First-principles data

When the Al_La–O_i pair in hexagonal lanthana (charge +1, spin 1/2, about C1 symmetry, nucleus: La with 7 O at 2.34 to 2.72 Å, 4.79 Å from the atom with the most spin) is calculated with hybrid DFT (HSE06) (remark: the isotropic part lacks core polarization), the lanthanum-139 principal hyperfine constant closest to zero is 13.1 MHz, the ¹³⁹La A-tensor principal component (intermediate in magnitude) is 13.1 MHz and the principal ¹³⁹La hyperfine coupling of largest magnitude is 24.1 MHz.